Within hybrid DFT (HSE06), NiAsO3 in P1, #1 is found to have a calculated Eg^dir of 4.36 eV, a mass per unit volume of 5.01 g/cm3 and an energy relative to competing phases of 40 meV per atom.